Calculated properties

Task: estimate the r2SCAN meta-GGA result for a dilute Na solute in AlB2-type MgB2 in P6/mmm.
Answer: E_sol(Na_Mg) 1.43 eV, solution energy of Na on the Mg site at saturation 1.43 eV, volume change per Na atom substituting for Mg 2.8 Å³ and Eb(Na_Mg–vacancy) 0.18 eV